Calculated properties

freestanding HfO2 membrane with (101) faces and 5 cation layers, derived from the polar oIII polymorph (Pca2_1), polar axis c, bare; r2SCAN+rVV10 (remark: not checked against measurements; it may have no barrier to the lower form; only metastable); mean cation–O bond length for 2-coordinate O on the positively polarized surface: 1.99 angstrom; mean QTAIM charge of O with 2 nearest-neighbour cations at the polarisation's positive face: -1.26 e; mean cation–O bond length for 3-coordinate O on the positively polarized surface: 2.14 angstrom; mean QTAIM charge of O with 3 nearest-neighbour cations at the polarisation's positive face: -1.34 e
isolated slab with 6 metal-atom layers built from bulk P42/nmc Hf0.5Zr0.5O2 in the (110) orientation, indexed on a 3.6 × 3.6 × 5.2 Å cell, Hf and Zr in alternate planes, 1×2 cell, bare, held to its symmetry; r2SCAN+rVV10 (remark: not checked against measurements; keeps its phase only while its symmetry is held); average bond length of 2-fold coordinated surface O: 1.98 angstrom; average Bader charge of 2-fold coordinated surface O: -1.23 e; average bond length of 4-fold coordinated surface O: 2.26 angstrom; average Bader charge of 4-fold coordinated surface O: -1.38 e
freestanding ZrO2 membrane with (011) faces and 5 cation layers, derived from the polar oIII polymorph (Pca2_1), polar axis c, bare; r2SCAN+rVV10 (remark: not checked against measurements; it may have no barrier to the lower form; only metastable); average M–O_2c bond length on the negative polar face: 2.01 angstrom; average partial charge (Bader) of O with cation coordination number 2 at the negative polar surface: -1.24 e; average M–O_3c bond length on the negative polar face: 2.13 angstrom; average partial charge (Bader) of O with cation coordination number 3 at the negative polar surface: -1.32 e